Simulation summary

hexagonal MoN₂(10-12) slab (P6₃/mmc), MoN₂ termination above MoN₂
functional: DFT-r2SCAN
direction-averaged surface stress (tensile positive): 3.3 N/m

tetragonal Fe₃B(100) slab (I-4), Fe termination above B
functional: DFT-r2SCAN
direction-averaged surface stress (tensile positive): 2.1 N/m

HP-Bi₂O₃(10-10) slab (P31c), O termination above O
functional: DFT-r2SCAN
direction-averaged surface stress (tensile positive): 0.1 N/m

ZnSnP2 (P-4m2), (001) surface, ending in half a plane of Zn over P
functional: DFT-r2SCAN
direction-averaged surface stress (tensile positive): 0.1 N/m

monoclinic Hf₃Sn₂S₈(100) slab (C2/m), Sn termination above 4 S
functional: DFT-r2SCAN
direction-averaged surface stress (tensile positive): -0.1 N/m

GaRuF6 (R-3), (11-20) surface, ending in 2 F over F
functional: DFT-r2SCAN
direction-averaged surface stress (tensile positive): 0.1 N/m

orthorhombic CaIrZn₂(001) slab (Cmcm), Zn termination above CaIr
functional: DFT-r2SCAN
direction-averaged surface stress (tensile positive): 0.9 N/m

tetragonal MnCo₃Ga₄(100) slab (P4/mmm), a half layer of Ga termination above MnCo₃
functional: DFT-r2SCAN
direction-averaged surface stress (tensile positive): 2.0 N/m

monoclinic Sr₂MnReO₆(010) slab (P2₁/c), O termination above O
functional: DFT-r2SCAN
direction-averaged surface stress (tensile positive): 0.6 N/m

hexagonal Ba₃MnN₃(10-10) slab (P6₃/m), Ba termination above N
functional: DFT-r2SCAN
direction-averaged surface stress (tensile positive): 0.5 N/m

orthorhombic ZrCr₂(001) slab (Cmcm), a half layer of Cr termination above Zr
functional: DFT-r2SCAN
direction-averaged surface stress (tensile positive): 0.2 N/m

monoclinic Fe₃Pd₄(100) slab (C2/m), Fe termination above Pd
functional: DFT-r2SCAN
direction-averaged surface stress (tensile positive): 0.9 N/m

GdB6 (Pm-3m), (110) surface, ending in half a plane of GdB2 over 2 B
functional: DFT-r2SCAN
direction-averaged surface stress (tensile positive): 1.6 N/m

orthorhombic Y₅ScIn₆(100) slab (Immm), Y₅ScIn₆ termination above Y₅ScIn₆
functional: DFT-r2SCAN
direction-averaged surface stress (tensile positive): 1.6 N/m

Cs₂SnI₆ double perovskite(111) slab, CsI₃ termination above Sn
functional: r²SCAN+rVV10
direction-averaged surface stress (tensile positive): 0.0 N/m

trigonal BaSrZn₂Sn₂(10-10) slab (P-3m1), Zn (out of ZnSn) termination above Sn (out of ZnSn) and BaSr
functional: DFT-r2SCAN
direction-averaged surface stress (tensile positive): 0.1 N/m